DFT results

At the r2SCAN meta-GGA level, the (101) surface of ZrSiO (P4/nmm) (slab: large) shows a hydrogen adsorption energy calculated with the r²SCAN functional of -1.09 eV.